Simulation summary

Calculations on Sr8RuPt3 (Pm-3m, no. 221) with HISS yield a calculated bandgap of 0.00 eV.
Calculations on CdAu2Sn (Fm-3m, no. 225) with HISS+SOC (remark: without LO-TO splitting) yield a top zone-centre optical mode of 98 cm-1.
Calculations on TlGaSSe (P6_3mc, no. 186) with rVV10 yield an E_form of -0.35 eV atom⁻¹.
With PBEsol, we obtain for PdCuAsS (P4/nmm, no. 129) an E_form of -0.09 eV atom⁻¹.
With PBEsol, we obtain for NiCuAl (Cmcm, no. 63) ((010) biaxial strain, ε = +1.2%) an electronic density of states near the Fermi level (within about 0.2 eV) of 0.299 states/eV per atom, a strain energy per atom of 2.962 meV atom⁻¹ and a direction-averaged in-plane stress σ_ip (positive for tension) of 3.269 GPa.
With PBEsol, we obtain for MnPd2Pb (Fm-3m, no. 225) (keeping the MnPd2Sn lattice) (remark: without LO-TO splitting) a top zone-centre optical mode of 185 cm-1.
With PET-OMAD-S (machine-learned potential), we obtain for rock-salt MgSe (6 GPa) a volume per atom of 18.7 Å3/atom.
With r2SCAN+rVV10, we obtain for SnMoS4 (Cm, no. 8) a cell length a of 11.94 angstrom, a unit-cell edge length b of 3.375 angstrom, a cell length c of 6.192 angstrom, a ρ_calc of 4.620 g/cm3, an average distance from each atom to its closest neighbor of 2.448 angstrom and an angle β between the conventional lattice vectors a and c of 98.93 deg.